DFT results

1. NiCo2RuSi8 (#160), (10-10)-plane biaxial strain: +2%: PBE lattice parameter c 39.44 Å, theoretical density 5.053 g/cm³, nearest-neighbor distance averaged over all atoms 2.329 Å, distance from silicon to the closest atom in its first coordination shell 2.278 Å, distance from Si to its farthest first-shell neighbor 2.834 Å, out-of-plane strain ε_⊥ for the (10-10) orientation -1.984 %
2. Y2Te2S, sheet: PBE+rVV10L EA 5.00 eV
3. Be2BiBr (P3m1): HSE06 calculated energy band gap 0.00 eV
4. 3C-silicon carbide: GW (G₀W₀@PBE) calculated minimum vertical band gap 5.622 eV; vs lab value: smallest direct gap 6.0 eV (3C, 298 K)